We ran DFT (r2SCAN) on the 108 O atoms in amorphous In2O3 (defect-free, quenched sample 4) (remark: not checked against measurements; a learned potential made the glass) and found that its one-sigma scatter of initial-state 1s BE shifts among O atoms is 0.32 eV, its most negative O 1s core-level binding-energy shift from the average (initial-state approximation) is -0.93 eV and its largest upward shift of the O 1s core-level binding energy from its site-averaged value (initial-state model) is 0.60 eV.
We ran CCSD(T)//PBE0-D3(BJ) on the gas-phase reaction RuCl3 + NH3 → RuCl2(NH2) + HCl (remark: not checked against measurements; a ground state's spin is unsure; the program warned about an electronic state) and found that its enthalpy change of the reaction at 298 K is 9.8 kJ mol⁻¹.